gaseous Sn(OAc)⁺, singlet, cation of: (acetato)tin by ωB97X-D3(BJ) → tin–oxygen distance (centre to ligand) 2.123 Å, bond angle ∠(O–Sn–O) 62 °